Simulation summary

| compound | system | functional | remark | log10(sr) at 300 °C, with sr the reactive sticking coefficient without blocking by the layer |
|---|---|---|---|---|
| conversion of surface-bound HCOOH to surface-bound HCOO and one H adatom on Ru(10-15) with acac preadsorbed at an areal density of 1.8 nm⁻² | 1.69 nm² cell, acac: acetylacetonate | harmonic transition-state theory on optB88-vdW//rev-vdW-DF2 | the same calculation in rev-vdW-DF2 missed its lab check on clean surfaces' barriers; the barrier may be far too high, as the path may not begin at the reactant's lowest pose; any barrier to entering the layer is left out | 0.0 |